Calculations on Np (neptunium) [P4/nmm, #129] (+3% biaxial strain in the (001) plane, other dimensions held) with v2-sregTM yield an electronic DOS in a window of about ±0.2 eV centered on the Fermi energy of 2.512 states/eV per atom.
With DFT (PBEsol), we obtain for PbCd3SeTe3 [Pmm2] a calculated band gap of 0.99 eV.
With r2SCAN meta-GGA, we obtain for KTcBr6 (potassium technetium bromide) [R-3, #148] (remark: doubtful: a missing or small moment may come from starting with too little spin, or none) an enthalpy of formation of -0.86 eV atom⁻¹.
Calculations on BaAlGe (barium aluminum germanide) [P-6m2, #187] with WC (remark: without LO-TO splitting) yield a highest optical phonon frequency at Γ of 341 cm-1.
Calculations on FeCuGe (iron copper germanide) [Cmcm, #63] with SevenNet-0 (machine-learned potential) yield an enthalpy of formation of 0.06 eV atom⁻¹.
Calculations on the Cr-Pd-Cu compound CrPd2Cu6 [C2/m, #12] with DFT (PBEsol) yield an electronic DOS in a window of about ±0.2 eV centered on the Fermi energy of 0.499 states/eV per atom, a spin polarisation of the electronic states near the Fermi level of 27.47 % and a highest spin magnetic moment among all atomic sites of 2.923 Bohr magnetons.
Calculations on the Ag-Cu-In compound AgCu2In5 [Cm, #8] (-1.6% biaxial strain in the (001) plane) with DFT (PBEsol) yield a volume of 19.8 A^3/atom.
With HSE06 hybrid DFT, we obtain for Cs2NaCoC6N6 [Fm-3m] (remark: doubtful) a CBM effective mass of 4.44 m0.